Computed values

At the transition-state theory on r2SCAN+rVV10 (no better than guessing on published processes) level, the initial uptake of (2,4-dimethylpentadienyl)(ethylcyclopentadienyl)ruthenium after the inhibitor 3-hexyne (100 Pa; a full layer wherever it stays) on clean Ru(0001) vs. methylated amorphous SiO2 as a proxy for SiOCH, with Si-CH3 and OH densities of 2.8 and 1.4 nm⁻² (precursor pressure at the surface 10 Pa) (remark: this method missed its lab check on sticking probabilities; first steps on ideal surfaces, not a film's selectivity; one patch of a glass that a learned potential made; the slab may have a lower form; this approach missed its lab check on selectivity; uptake on Ru(0001) is rough; uptake on SiOCH may be too low) shows a log10 of the uptake rate on Ru(0001) over that on SiOCH (250 °C) of -7.2 and a log10 of the uptake rate on Ru(0001) over that on SiOCH (350 °C) of -6.6.